Computed values

atomic B adsorbed on Si-terminated C54-TiSi2(111) by rev-vdW-DF2 (remark: the surface itself rearranges) -> smallest bond length between B of the adsorbate and Si of the surface 1.95 Å, smallest bond length between B of the adsorbate and Ti of the surface 2.27 Å